DFT results

## PuFeC2 (P4/nmm)
r2SCAN results
total magnetic moment per atom: 0.00 μB/atom

## CaNi<sub>2</sub>(PO<sub>4</sub>)<sub>2</sub> (#148)
r2SCAN+U results
total magnetic moment per atom: 0.00 μB/atom

## EuPb<sub>3</sub> (#221)
r2SCAN results
total magnetic moment per atom: 0.00 μB/atom

## Mg<sub>30</sub>NiNbO<sub>32</sub> (#123)
r2SCAN+U results
total magnetic moment per atom: 0.02 μB/atom

## SrSi (#71)
r2SCAN results
total magnetic moment per atom: 0.04 μB/atom

## Gd(IO<sub>3</sub>)<sub>3</sub> (#14)
r2SCAN results
total magnetic moment per atom: 0.54 μB/atom

## NiSe5 (Cmmm)
r2SCAN+rVV10 results
total magnetic moment per atom: 0.00 μB/atom

## TiCr2Ni9 (P4/mmm)
r2SCAN results
total magnetic moment per atom: 0.38 μB/atom

## HfTiZn<sub>17</sub> (#160)
r2SCAN results
total magnetic moment per atom: 0.00 μB/atom

## La<sub>2</sub>RhIr<sub>3</sub>Sb<sub>4</sub> (#115)
r2SCAN results
total magnetic moment per atom: 0.00 μB/atom

## NiPt (#141)
r2SCAN results
total magnetic moment per atom: 0.64 μB/atom
observed: NiPt (disordered, Fm-3m): saturation moment per atom 0.25 μB (disordered, vibrating sample magnetometer)

## Y<sub>2</sub>FePt<sub>4</sub>Si<sub>3</sub> (#115)
r2SCAN results
total magnetic moment per atom: 0.00 μB/atom

## Tl2SnVF6 (Pmmn)
r2SCAN+U results
total magnetic moment per atom: 0.30 μB/atom

## Mg<sub>4</sub>CoIn (#71)
r2SCAN results
total magnetic moment per atom: 0.00 μB/atom

## CoIr<sub>5</sub>Al<sub>6</sub> (#65)
r2SCAN results
total magnetic moment per atom: 0.06 μB/atom

## Ba<sub>8</sub>PtO<sub>2</sub> (#12)
r2SCAN+rVV10 results
total magnetic moment per atom: 0.05 μB/atom

## RbPaPuO6 (Imma)
r2SCAN results
total magnetic moment per atom: 0.00 μB/atom

## Ba2AgSi (Amm2)
r2SCAN results
total magnetic moment per atom: 0.18 μB/atom

## VCoRhZn (#99)
r2SCAN results
total magnetic moment per atom: 0.00 μB/atom

## CsMn(HSO<sub>4</sub>)(SO<sub>4</sub>)·2H<sub>2</sub>O (#1)
r2SCAN+U results
total magnetic moment per atom: 0.26 μB/atom

## NiPd5 (Cmmm)
r2SCAN results
total magnetic moment per atom: 0.49 μB/atom

## Ti<sub>4</sub>Pd<sub>3</sub>Zn<sub>2</sub> (#164)
r2SCAN results
total magnetic moment per atom: 0.19 μB/atom

## Ti<sub>3</sub>MnRh<sub>4</sub> (#123)
r2SCAN results
total magnetic moment per atom: 0.00 μB/atom

## Ba<sub>2</sub>Sr<sub>6</sub>RhIr (#225)
r2SCAN results
total magnetic moment per atom: 0.23 μB/atom